Computed values

Task: estimate the DFT (r2SCAN) result for a Na interstitial in ordered Cd0.8Zn0.2O [R3m, no. 160].
Answer: relaxation volume Ω_rel of an interstitial sodium atom 27.7 Å^3 and M_tot(host cell + one Na atom) − M_tot(host cell) 0.00 μ_B

Task: estimate the DFT (r2SCAN) result for a Na interstitial in Sc2C3N6 [R-3c, no. 167].
Answer: relaxation volume Ω_rel of an interstitial sodium atom -0.3 Å^3 and M_tot(host cell + one Na atom) − M_tot(host cell) 0.99 μ_B

Q: What does DFT (r2SCAN) give for interstitial Na in Mg2As2O7·2H2O [P21/c]?
A: The relaxation volume Ω_rel of an interstitial sodium atom is 8.7 Å^3 and the M_tot(host cell + one Na atom) − M_tot(host cell) is 0.00 μ_B.

Task: estimate the DFT (r2SCAN) result for a Na interstitial in RuSi2 [Cmce, no. 64].
Answer: relaxation volume Ω_rel of an interstitial sodium atom 17.1 Å^3 and M_tot(host cell + one Na atom) − M_tot(host cell) 0.00 μ_B

Q: What does DFT (r2SCAN) give for a Na interstitial in CuMnAs [Pnma, no. 62]?
A: The relaxation volume Ω_rel of an interstitial sodium atom is 29.6 Å^3 and the M_tot(host cell + one Na atom) − M_tot(host cell) is 0.45 μ_B.